Compound, Space group, Method, Remark, Result
In2GaP2As, No. 8, PBEsol, -, hole effective mass (harmonic mean over directions) 0.083 m_e; modulus of rigidity (Hill average) 35.15 GPa; isotropic Young's modulus in the Voigt–Reuss–Hill (VRH) scheme 89.81 GPa; VRH Poisson's ratio 0.278; calculated Vickers hardness (empirical relation) 5.307 GPa
Sc4Se3STe2, No. 5, LDA, doubtful: the gap is so narrow that the bands may be inverted, hole effective mass (harmonic mean over directions) 0.204 m_e
Ga2AlPAs2, Cm, LDA, -, hole effective mass (harmonic mean over directions) 0.194 m_e
Be2Zn4Se4STe, No. 1, AM05, -, hole effective mass (harmonic mean over directions) 0.347 m_e
Cd6S5Se, No. 157, r2SCAN, -, hole effective mass (harmonic mean over directions) 0.396 m_e
Mg2Ge2PBi2As, No. 5, r2SCAN, doubtful: the gap is so narrow that the bands may be inverted, hole effective mass (harmonic mean over directions) 0.074 m_e
RbKLi2Se2, No. 99, PBEsol, -, hole effective mass (harmonic mean over directions) 0.901 m_e; modulus of rigidity (Hill average) 14.85 GPa; isotropic Young's modulus in the Voigt–Reuss–Hill (VRH) scheme 37.09 GPa; C11 50.14 GPa; C12 10.50 GPa
Co4P4Se3S, No. 146, r2SCAN+rVV10, -, "hole effective mass (harmonic mean over directions) 0.436 m_e; energy of mixing ΔE_mix (reference states: CoPS and CoPSe, both in space group P213) 10.79 meV/atom"
La6Cu2SiGeSe14, No. 143, r2SCAN+D3(BJ), -, "hole effective mass (harmonic mean over directions) 0.896 m_e; energy of mixing ΔE_mix (reference states: La3CuSiSe7 and La3CuGeSe7, both in space group P63) 0.146 meV/atom"
BiTeSe, No. 12, MS-B86bl, doubtful: the gap is so narrow that the bands may be inverted, hole effective mass (harmonic mean over directions) 0.228 m_e
Mg2Cd3SSe4, No. 160, r2SCAN, -, hole effective mass (harmonic mean over directions) 0.423 m_e
RbLi2TeF, No. 123, r2SCAN, -, hole effective mass (harmonic mean over directions) 0.547 m_e
AuPS2, Cm, r2SCAN+D3(BJ), -, hole effective mass (harmonic mean over directions) 0.826 m_e
Lu2Tl2SSe3, P3m1, r2SCAN, -, hole effective mass (harmonic mean over directions) 0.298 m_e
Sr2PtO4, Imma, r2SCAN, -, hole effective mass (harmonic mean over directions) 1.812 m_e
Ga4C2SSe, No. 82, r2SCAN, -, hole effective mass (harmonic mean over directions) 0.304 m_e; modulus of rigidity (Hill average) 67.61 GPa; isotropic Young's modulus in the Voigt–Reuss–Hill (VRH) scheme 168.3 GPa; C11 175.3 GPa; C12 72.54 GPa
CsBiSTe, No. 160, PBEsol, doubtful, hole effective mass (harmonic mean over directions) 0.622 m_e
BeGePAs, No. 24, LDA, -, hole effective mass (harmonic mean over directions) 0.214 m_e
lithium aluminum disulfide (LiAlS2), No. 164, TASK, -, hole effective mass (harmonic mean over directions) 1.000 m_e
TiMn2O6, No. 162, PBEsol+SOC, not the ground state, hole effective mass (harmonic mean over directions) 1.200 m_e; largest atomic spin magnetic moment 2.623 μ_B; largest absolute orbital contribution to an atom's magnetic moment 0.020 μ_B
K2Na2SSe, P4mm, LDA, doubtful, hole effective mass (harmonic mean over directions) 1.253 m_e
Cd8S2Te3Se3, No. 1, optPBE-vdW, -, "hole effective mass (harmonic mean over directions) 0.182 m_e; energy of mixing ΔE_mix (reference states: Cd4SSe3 and Cd4STe3, both in space group Pmn21) 4.852 meV/atom"
MgHgS2, No. 8, LDA, doubtful, hole effective mass (harmonic mean over directions) 0.904 m_e
KAgGa2S4, No. 121, r2SCAN, doubtful, hole effective mass (harmonic mean over directions) 1.669 m_e